DFT results

Calculations on a two-dimensional crystal of gadolinium tritelluride (space group Cmcm) (2 monolayers) with rVV10+SOC yield a largest on-site spin moment of 6.708 μ_B and a highest atom-resolved orbital moment m_L in absolute value of 0.102 μ_B. Calculations on Nb₃CN₂ (space group Immm) with AM05 yield an electronic DOS in a window of about ±0.2 eV centered on the Fermi energy of 0.371 states/eV per atom. With r2SCAN, we obtain for K₄Cs₄TeSe₃ (space group I4mm) an E_form of -1.28 eV atom⁻¹. Calculations on Ni₃Fe₃Mn₂ (space group P4mm) with r2SCAN yield an electronic DOS in a window of about ±0.4 eV centered on the Fermi energy of 0.625 states/eV per atom, a spin polarization near the Fermi level of -48.80 % and a largest on-site spin moment of 3.645 μ_B. With DD-r2SCANH, we obtain for a vanadium-for-Ti substitution in TiZr₂GeO₈ (space group C222) (on 1 of 4 sublattice sites) (remark: doubtful) a calculated largest energy gap near the Fermi level of 4.304 eV. Calculations on In2Ga3P2Sb3 (space group Cm) with r2SCAN yield an atomic volume of 27.3 A^3/atom. Calculations on the (110) AgHfSc surface (space group Pnma) (thickness t = 8.5 Å) with r2SCAN yield a nearest-neighbor distance averaged over all atoms of 2.869 Å, a film thickness t from the outermost nuclear positions of 7.723 Å and a minimum atomic pair distance r_min of 2.806 Å. With BEEF-vdW, we obtain for a Ga-for-Sn substitution (Ga_Sn) (site 4 of 6) in Sn₆Ge₅Si (space group P3m1) (on 1 of 24 sublattice sites) (remark: doubtful: it includes the strain energy of another functional's geometry) an energy of substitution of -0.29 eV. With PET-OMat-S (machine-learned potential), we obtain for a Cd-for-Zn substitution (Cd_Zn) in Zn₂AuMg₃ (space group P4/mmm) (on 1 of 8 sublattice sites) an energy of substitution of 0.04 eV. Calculations on Bi₂Ca₃NaH (space group Immm) with r2SCAN+SOC yield an atomic volume of 26.6 A^3/atom. With HSE06, we obtain for a P-for-Se substitution (P_Se) (site 2 of 2) in In₂ZnS₂Se₂ (space group P1) (on 1 of 10 sublattice sites) a calculated largest energy gap near the Fermi level of 1.611 eV, a calculated E_LUMO − E_HOMO of 1.611 eV, a total spin moment m_s of the cell of 1 μ_B and a largest on-site spin moment of 0.500 μ_B. With SOGGA, we obtain for NbPdCu4 (space group F-43m) an electronic DOS in a window of about ±0.4 eV centered on the Fermi energy of 0.533 states/eV per atom. With HSE06, we obtain for Na3CuHg2Ge2S8 (space group C2) a ρ_calc of 4.087 g/cc, a nearest-neighbor distance averaged over all atoms of 2.359 Å, an a-axis length of 7.921 Å, a b-axis lattice constant of 12.10 Å, a c lattice constant of 7.932 Å and a conventional unit cell angle β of 90.15 deg. With LAK, we obtain for Pb₃SeTe₂ (space group Immm) an atomic volume of 35.4 A^3/atom. With HSE06, we obtain for the (100) surface of InGa2P3 (space group C2/m) (11.9 Å film) an electron affinity χ of 3.93 eV. With HSE06, we obtain for a Cd-for-Hg substitution (Cd_Hg) in HgK₂GeI₆ (space group R3) (on 1 of 4 sublattice sites) a calculated largest energy gap near the Fermi level of 2.155 eV and a calculated E_LUMO − E_HOMO of 2.155 eV. With BEEF-vdW, we obtain for Sn₁₅ZrPt₁₆ (space group P-6m2) an electronic DOS in a window of about ±0.4 eV centered on the Fermi energy of 0.374 states/eV per atom. Calculations on a neutral V vacancy (next to 4 Mo, 4 Rh and 6 V) in V3Mo2Rh (space group P4/mmm) (24-atom cell) with PBEsol yield an electronic DOS in a window of about ±0.4 eV centered on the Fermi energy of 0.873 states/eV per atom. With r2SCAN, we obtain for a neutral Ni-on-Zr antisite (Ni_Zr) in Zn₃Ni₂PtZr₃ (space group P31m) (calculated in a cell of 27 atoms) an average outward relaxation of the first-neighbor shell around the defect of -0.080 Å and a max. displacement of host atoms of 0.382 Å. Calculations on the (110) alpha-PbO2-type stannic oxide surface (thickness t = 11.0 Å) with LDA yield an electron affinity χ of 6.51 eV. Measurements on SnO2 (P42/mnm) find an electron affinity of 4.8 eV. Calculations on Cd substituting for Ga in Sc3NiGa2Al3 (space group P31m) (1 in 6) with r2SCAN+SOC yield an energy of substitution of 1.37 eV. With PBEsol, we obtain for PdPt₅V₄ (space group P4/mmm) an E_form of -0.53 eV atom⁻¹. Calculations on TiPdAl (space group P63/mmc) with r2SCAN+SOC (remark: doubtful: it includes the strain energy of another functional's geometry) yield an E_form of -0.70 eV atom⁻¹. Calculations on an O-for-N substitution (O_N) in BeCa₂N₂ (space group I4/mmm) (on 1 of 10 sublattice sites) with DD-r2SCANH yield a calculated E_LUMO − E_HOMO of 0.000 eV. Calculations on a neutral vacancy on the Pd sublattice (V_Pd) in Pd₃CaS₄ (space group Pm-3n) (pure-element reservoirs, 32-atom supercell) with LAK (remark: doubtful: it includes the strain energy of another functional's geometry) yield a defect formation energy of 2.61 eV. Calculations on the (11-20) HgMnTe₂ surface (space group R-3m) (thickness t = 3.8 Å) with PBEsol yield a nearest-neighbor distance averaged over all atoms of 2.681 Å, a film thickness t from the outermost nuclear positions of 3.216 Å and a minimum atomic pair distance r_min of 2.671 Å. With PBEsol+SOC, we obtain for a Zn-for-Fe substitution (Zn_Fe) in C15 Fe₂Yb (on 1 of 16 sublattice sites) (remark: 4f moments left out) an electronic DOS in a window of about ±0.4 eV centered on the Fermi energy of 1.095 states/eV per atom, a total spin moment m_s of the cell of 24.17 μ_B, a largest on-site spin moment of 1.837 μ_B and a highest atom-resolved orbital moment m_L in absolute value of 0.045 μ_B. Calculations on In₂Pd₂AgAu (space group Cm) with r2SCAN yield a c lattice constant of 5.745 Å, a ρ_calc of 11.79 g/cc, a nearest-neighbor distance averaged over all atoms of 2.784 Å and an average distance d_avg from Ag to the 14 nearest atoms of 3.038 Å. Calculations on the (10-10) SnRh₂Y surface (space group P6₃/mmc) (thickness t = 3.8 Å) with HSE06 (remark: doubtful: it includes the strain energy of another functional's geometry) yield an E_surf of 1.71 J/m^2. With r2SCAN, we obtain for a neutral vacancy on the Sn sublattice (V_Sn) in copper zinc tin sulfide (space group P-42m) (calculated in a cell of 32 atoms) a calculated largest energy gap near the Fermi level of 0.501 eV and a calculated E_LUMO − E_HOMO of 0.000 eV. With PBEsol, we obtain for a Br-for-O substitution (Br_O) (site 2 of 4) in EuRbS₂O₈ (space group C2/c) (on 1 of 32 sublattice sites) an a-axis length of 13.90 Å, a b-axis lattice constant of 5.515 Å, a c lattice constant of 9.622 Å, a mean nearest-neighbor distance d_NN of the dopant site of 2.222 Å and a relative change in volume per atom of 5.571 %. Calculations on a slab model of the (100) surface of nickel disulfide (approximately 9 Å thick, with O on the outermost S sites) with PBEsol+DMFT yield a largest long-lived d-shell local moment in the paramagnetic state of 0.327 μ_B, a largest instantaneous d-shell magnetic moment of 1.100 μ_B and a mass enhancement m*/m of 1.646.